When HfZrCN (P4mm, tetragonal) is calculated with OFR2, the R(589 nm) is 34.60 %, the RI at 589 nm is 1.638, the extinction coefficient k at 589 nm is 1.749, the RI at 193 nm is 2.242 and the extinction coefficient k at 193 nm is 1.862. When Hf2IrRhPd2Ga2 (P-4m2, tetragonal) is calculated with r2SCAN meta-GGA, the R(589 nm) is 36.38 %, the RI at 589 nm is 2.831, the extinction coefficient k at 589 nm is 1.767, the RI at 193 nm is 1.723 and the extinction coefficient k at 193 nm is 2.468. When KHSe (Cc, monoclinic) is calculated with B3PW91, the R(589 nm) is 5.512 %, the RI at 589 nm is 1.614, the extinction coefficient k at 589 nm is 0.000, the RI at 193 nm is 2.169 and the extinction coefficient k at 193 nm is 0.272. We ran TASK on Ga2Al4As3Bi3 (P3m1) and found that its R(589 nm) is 31.86 %, its RI at 589 nm is 3.547, its extinction coefficient k at 589 nm is 0.379, its RI at 193 nm is 1.468 and its extinction coefficient k at 193 nm is 2.479.